Computed values

r²SCAN predicts that Ag5In3Sn4 (space group Pmm2) has an average DOS within approximately ±0.4 eV of the Fermi level of 0.343 states/eV per atom. revPBE predicts that BaHf2W2S6 (space group P4/mmm) has an average DOS within approximately ±0.4 eV of the Fermi level of 0.278 states/eV per atom. optB88-vdW predicts that Al3B3N4As2 (space group P3m1) (on the lattice of Al3B3N4P2) has an average DOS within approximately ±0.4 eV of the Fermi level of 0.126 states/eV per atom. rev-vdW-DF2 gives Sn2Mo2SSe7 (space group P3m1) (-1.6% biaxial strain in the (11-20) plane) an average DOS within approximately ±0.4 eV of the Fermi level of 0.388 states/eV per atom, an E(ε) − E(0) of 3.278 meV atom⁻¹ and a mean in-plane stress (negative in compression) of -1.306 GPa. r2SCAN+D3(BJ) predicts that CuB2I8 (space group P-3m1) has an average DOS within approximately ±0.4 eV of the Fermi level of 0.445 states/eV per atom. PBE gives HfNbC2 (space group R-3m) an average DOS within approximately ±0.4 eV of the Fermi level of 0.312 states/eV per atom. PBE predicts that TaSSe (space group P-3m1) (P-3m1 order with 25% unlike pairs) (remark: doubtful) has an average DOS within approximately ±0.4 eV of the Fermi level of 0.641 states/eV per atom. LDA predicts that trititanium pentoxide (space group C2/m) (+1% biaxial strain in the (100) plane) has an average DOS within approximately ±0.4 eV of the Fermi level of 0.413 states/eV per atom.